Computed values

Al4Sr in I4/mmm, no. 139, neutral Sr vacancy, in the strontium-rich limit, using a cell of 25 atoms
functional: GGA-PBEsol
formation energy: 2.8 eV

C1b SnMnAu, neutral Sn vacancy, 24-atom supercell, elemental reference states
functional: GGA-PBEsol
formation energy: 2.8 eV

AlGaInP3 in Imm2, no. 44, neutral P vacancy (next to 2 Al and 2 Ga), 30-atom supercell, elemental reference states
functional: r²SCAN
remark: doubtful: it includes the strain energy of another functional's geometry
formation energy: 4.4 eV

SrLuCuS3 in Cmcm, neutral Lu vacancy, 36-atom cell, from the pure elements
functional: PET-OMat-S+D3(BJ) (machine-learned potential)
formation energy: 7.7 eV

calcium hexaboride in Pm-3m, no. 221, neutral B interstitial, in the boron-rich limit, using a cell of 56 atoms
functional: GGA-PBE
remark: doubtful: it includes the strain energy of another functional's geometry
formation energy: 3.5 eV

defect chalcopyrite zinc aluminum selenide, neutral Al vacancy (site 1 of 2), 35-atom supercell, elemental reference states
functional: SevenNet-l3i5+D3(BJ) (machine-learned potential)
remark: doubtful
formation energy: 3.9 eV

AlGa in Pm, no. 6, neutral Ga vacancy (next to 5 Al and 7 Ga), in the gallium-rich limit, using a cell of 32 atoms
functional: GGA-PBE
remark: doubtful: it includes the strain energy of another functional's geometry
formation energy: 0.1 eV

Zn2CdMgTe4 in P-4m2, no. 115, neutral Te vacancy (next to 2 Mg and 2 Zn), 32-atom supercell, elemental reference states
functional: GGA-PBEsol
remark: doubtful: it includes the strain energy of another functional's geometry
formation energy: 3.4 eV

WS2, neutral S-on-W antisite in a sheet, 36-atom cell, S-rich
functional: GGA-PBEsol
formation energy: 3.2 eV

SnGe3Si2N8 in Pm, no. 6, neutral N vacancy (site 4 of 8), 28-atom supercell, elemental reference states
functional: PET-OMat-S (machine-learned potential)
formation energy: 1.4 eV

Al4NiRhRu2 in Pmm2, no. 25, neutral antisite Ni on the Al sublattice (next to 6 Al, 2 Rh and 6 Ru), 32-atom supercell, elemental reference states
functional: r²SCAN
formation energy: 2.3 eV

Si2GeSn in P3m1, no. 156, neutral Sn vacancy, 36-atom supercell, elemental reference states
functional: PET-OMat-S (machine-learned potential)
formation energy: 1.5 eV

MoWSeTe3 in P3m1, no. 156, neutral antisite Se on the W sublattice, 24-atom supercell, elemental reference states
functional: DFT-LDA
remark: doubtful: it includes the strain energy of another functional's geometry
formation energy: 2.1 eV

InScN2 in P2/m, no. 10, neutral antisite Sc on the In sublattice (site 1 of 2), 24-atom supercell, elemental reference states
functional: r²SCAN
formation energy: -4.6 eV

NbTaP2 in Imm2, no. 44, neutral Ta vacancy, 36-atom supercell, elemental reference states
functional: GGA-PBEsol
remark: doubtful
formation energy: 4.7 eV

tin tungstate in I4_1md, no. 109, neutral Sn vacancy, 24-atom supercell, elemental reference states
functional: PET-OMAD-S (machine-learned potential)
formation energy: 0.2 eV

PbSiC2 in R3m, no. 160, neutral antisite Pb on the Si sublattice, (0001) biaxial strain ε = -1% (indexed on the ordered crystal's axes), 28 atoms per cell, elemental reference states
functional: PET-OMAD-S (machine-learned potential)
formation energy: 2.5 eV

TiSSe, neutral Ti vacancy in a sheet, 36-atom supercell, elemental reference states
functional: PET-OMat-S (machine-learned potential)
formation energy: 5.7 eV

β-silver telluride in P2_1/c, no. 14, neutral Ag vacancy (8-fold site), in the silver-rich limit, using a cell of 24 atoms
functional: GGA-PBEsol
formation energy: 0.1 eV

silicon carbide in P6_3mc, no. 186, neutral Cu interstitial, 32-atom supercell at +3.6% equibiaxial strain parallel to (0001), Si-rich growth conditions
functional: GGA-PBE
formation energy: 5.3 eV

tetragonal silver indium selenide, neutral antisite Ag on the In sublattice, 32-atom supercell, elemental reference states
functional: PET-OMat-S (machine-learned potential)
formation energy: 2.0 eV

InAl2Sb3 in I-4m2, neutral Sb-on-Al antisite, 30-atom cell, from the pure elements
functional: PET-OMat-S (machine-learned potential)
formation energy: 1.4 eV

InGaAsBi in R3m, no. 160, neutral Bi vacancy, 28-atom supercell, elemental reference states
functional: PW91
remark: doubtful: it includes the strain energy of another functional's geometry
formation energy: 1.9 eV

HfZr2TiO8 in Cmmm, neutral Ti-on-Zr antisite, 24-atom cell, from the pure elements
functional: GGA-PBEsol
remark: doubtful
formation energy: 1.1 eV

NiRuZrSi2 in I-4m2, no. 119, neutral Ru vacancy, 25-atom supercell, elemental reference states
functional: GGA-PBE
formation energy: 1.3 eV

SiGe5N8 in R-3m, no. 166, neutral N vacancy (next to 3 Ge and 1 Si), 28-atom supercell, elemental reference states
functional: r²SCAN
remark: doubtful: it includes the strain energy of another functional's geometry
formation energy: 2.9 eV

CuAgBr2 in P-4m2, neutral Ag vacancy, 32-atom cell, from the pure elements
functional: PBE+D3(BJ)
remark: doubtful: it includes the strain energy of another functional's geometry
formation energy: -0.5 eV

TiHfN2 in Pmmn, no. 59, neutral Ti vacancy, 32-atom supercell, elemental reference states
functional: PW91
remark: doubtful: it includes the strain energy of another functional's geometry
formation energy: 2.6 eV

InSb3S6 in Cm, neutral S-on-Sb antisite (site 2 of 3), 30-atom cell, from the pure elements
functional: PET-MAD-S 1.6+D3(BJ) (machine-learned potential)
formation energy: 1.3 eV

Zn2SSe in P-4m2, no. 115, neutral S vacancy, 32-atom supercell, elemental reference states
functional: GGA-PBE
formation energy: 3.5 eV

MoSSe in P-6m2, no. 187, neutral antisite S on the Mo sublattice (next to 6 Se), 24-atom supercell, elemental reference states
functional: DFT-LDA
remark: doubtful: it includes the strain energy of another functional's geometry
formation energy: 4.9 eV

InNbScC in P-6m2, no. 187, neutral C vacancy, 32-atom supercell, elemental reference states
functional: PET-OMat-S (machine-learned potential)
formation energy: 2.6 eV